First-principles data

- clean Ru(10-10), reaction H2 → H* + H*, A = 0.92 nm² per cell: optB88-vdW//r2SCAN+rVV10 (remark: not checked against measurements; its electronic state is in doubt; r2SCAN+rVV10's magnetism here may be an artefact) energy change of reaction from isolated reactants to adsorbed products -1.02 eV